hybrid DFT (HSE06) gives Mg3HgS4 [Pmn2_1] an electronic permittivity of 4.40, a refractive index of 2.10, a birefringence of 0.027, a reflectance below the gap of 0.126 and an electronic polarisability of 23.8 Å³ per formula unit.